Calculations on Pd impurity at the Sigma 3 (111) symmetric tilt boundary about [1-10] in bcc Mo (Mo substitutional site, 1.9 Å off the boundary plane, 1 solute/0.69 nm²) with r2SCAN (remark: this method missed its lab check) yield an E$_{seg}$ relative to a substitutional site in bulk Mo (negative if bound) of -0.66 eV.